Calculated properties

Calculations on a-Zn–In–O (24.2 at.% Zn, 20.6 at.% In and 55.2 at.% O) with r2SCAN meta-GGA (remark: a learned potential made the glass) yield an ε$_s$ of 14.1. Calculations on a-La–Zr–O–N (24.6 at.% La, 13.8 at.% Zr, 55.4 at.% O and 6.2 at.% N) with r²SCAN with HSE06's shift (remark: a learned potential made the glass) yield a calculated optical band gap E$_g$ from the Tauc plot of 3.89 eV and a refractive index at a wavelength of 633 nm of 2.182. With r²SCAN+rVV10, we obtain for a-La–Zr–Sc–O (18.7 at.% La, 13.4 at.% Zr, 5.2 at.% Sc and 62.7 at.% O) (remark: a learned potential made the glass) a mass density ρ$_m$ of 5.768 g/cm^3, a modulus of elasticity of 106 GPa, a cation coordination number (mean) of 6.52, a mean bond distance of 2.314 angstrom and a formation energy relative to the pure elements of -3.73 eV atom⁻¹. Calculations on amorphous zirconium dioxide with r²SCAN+rVV10 (remark: a learned potential made the glass) yield a mass density ρ$_m$ of 5.580 g/cm^3, a modulus of elasticity of 142 GPa, a cation coordination number (mean) of 6.58, a mean bond distance of 2.134 angstrom and a formation energy relative to the pure elements of -3.67 eV atom⁻¹. Calculations on amorphous B45C35H20 at 2.203 g/cm³ with r²SCAN+rVV10 (remark: a learned potential made the glass) yield a modulus of elasticity of 243 GPa, a CN_avg of 4.34, a mean bond distance of 1.646 angstrom, a formation energy relative to the pure elements of 0.261 eV atom⁻¹ and a mean normal stress (positive in compression) of 6.0 GPa. With r²SCAN with HSE06's shift, we obtain for a-Ge$_3$Se$_3$S$_4$ (remark: a learned potential made the glass; this method failed a lab check: Tauc gap, between like materials) a calculated optical band gap E$_g$ from the Tauc plot of 2.12 eV. Calculations on amorphous As29Ge23Se39Te9 with r²SCAN+rVV10 (remark: a learned potential made the glass) yield a mass density ρ$_m$ of 4.572 g/cm^3, a modulus of elasticity of 20.8 GPa, a CN_avg of 2.75, a mean bond distance of 2.459 angstrom and a formation energy relative to the pure elements of -0.0603 eV atom⁻¹. With r²SCAN with HSE06's shift, we obtain for a-GeAsSbS (atomic ratio Ge:As:Sb:S = 44:20:6:30) (remark: a learned potential made the glass) a refractive index at a wavelength of 1550 nm of 4.143. Calculations on a-Ge$_5$Si$_2$Se$_3$ with r²SCAN with HSE06's shift (remark: a learned potential made the glass; this method failed a lab check: Tauc gap, between like materials) yield a calculated optical band gap E$_g$ from the Tauc plot of 0.881 eV. Calculations on a-Si–K–Al–B–O (20.2 at.% Si, 11.3 at.% K, 6.5 at.% Al, 2.4 at.% B and 59.5 at.% O) with r2SCAN meta-GGA (remark: a learned potential made the glass) yield an ε$_s$ of 5.55. With r²SCAN with HSE06's shift, we obtain for amorphous La50Hf28Pb22 oxide (remark: a learned potential made the glass) a calculated optical band gap E$_g$ from the Tauc plot of 3.43 eV and a refractive index at a wavelength of 633 nm of 2.177. Calculations on a-Si–O–N (38 at.% Si, 34.1 at.% O and 27.9 at.% N) with r²SCAN with HSE06's shift (remark: a learned potential made the glass) yield a calculated optical band gap E$_g$ from the Tauc plot of 4.97 eV and a refractive index at a wavelength of 633 nm of 1.708. With r2SCAN meta-GGA, we obtain for amorphous La44Hf25Pb20Si11 oxide (remark: a learned potential made the glass) an ε$_s$ of 21.2. Calculations on a-Si–La–O (23 at.% Si, 12.4 at.% La and 64.6 at.% O) with r²SCAN+rVV10 (remark: a learned potential made the glass) yield a mass density ρ$_m$ of 3.983 g/cm^3, a modulus of elasticity of 73.7 GPa, a cation coordination number (mean) of 5.07, a mean bond distance of 2.056 angstrom and a formation energy relative to the pure elements of -3.28 eV atom⁻¹. With r²SCAN+rVV10, we obtain for amorphous Si52Al48 oxynitride with 50% N (remark: a learned potential made the glass) a mass density ρ$_m$ of 3.035 g/cm^3, a modulus of elasticity of 196 GPa, a cation coordination number (mean) of 4.21, a mean bond distance of 1.779 angstrom and a formation energy relative to the pure elements of -2.08 eV atom⁻¹. With r2SCAN meta-GGA, we obtain for a-WSiN (atomic ratio W:Si:N = 52:21:27) (remark: a learned potential made the glass) a mass density ρ$_m$ of 12.99 g/cm^3, a CN_avg of 9.24, a mean bond distance of 2.614 angstrom and a formation energy relative to the pure elements of 0.0116 eV atom⁻¹. Calculations on a-Si–Y–Al–O–N (19.6 at.% Si, 12 at.% Y, 8.4 at.% Al, 40.8 at.% O and 19.2 at.% N) with r²SCAN with HSE06's shift (remark: a learned potential made the glass) yield a calculated optical band gap E$_g$ from the Tauc plot of 4.84 eV and a refractive index at a wavelength of 633 nm of 1.864. Calculations on a-Si–B–O (30.5 at.% Si, 3.4 at.% B and 66.1 at.% O) with r2SCAN meta-GGA (remark: a learned potential made the glass) yield an ε$_s$ of 3.63. Calculations on a-Ti–Nb–O (25.8 at.% Ti, 6.5 at.% Nb and 67.7 at.% O) with r²SCAN with HSE06's shift (remark: a learned potential made the glass) yield a calculated optical band gap E$_g$ from the Tauc plot of 3.96 eV and a refractive index at a wavelength of 633 nm of 2.405. Calculations on a-Si–K–B–P–O (20.5 at.% Si, 11.8 at.% K, 3.9 at.% B, 3.1 at.% P and 60.6 at.% O) with r²SCAN+rVV10 (remark: a learned potential made the glass) yield a mass density ρ$_m$ of 2.289 g/cm^3, a modulus of elasticity of 35.5 GPa, a cation coordination number (mean) of 4.78, a mean bond distance of 2.139 angstrom and a formation energy relative to the pure elements of -2.74 eV atom⁻¹. With r2SCAN meta-GGA, we obtain for amorphous CoFeB alloy (atomic ratio Co:Fe:B = 57:19:24) (remark: a learned potential made the glass) a mass density ρ$_m$ of 8.001 g/cm^3, a CN_avg of 12.1, a mean bond distance of 2.400 angstrom and a formation energy relative to the pure elements of -0.000484 eV atom⁻¹. With r2SCAN meta-GGA, we obtain for amorphous Si62Y22B16 oxide (remark: a learned potential made the glass) an ε$_s$ of 6.37. With r2SCAN meta-GGA, we obtain for a-Al–Mg–O (24.2 at.% Al, 19.8 at.% Mg and 56 at.% O) (remark: a learned potential made the glass) a calculated bandgap with tail states of 3.81 eV. With r²SCAN with HSE06's shift, we obtain for a-Ge–Ba–O (31 at.% Ge, 3.4 at.% Ba and 65.5 at.% O) (remark: a learned potential made the glass) a calculated optical band gap E$_g$ from the Tauc plot of 4.61 eV and a refractive index at a wavelength of 633 nm of 1.677.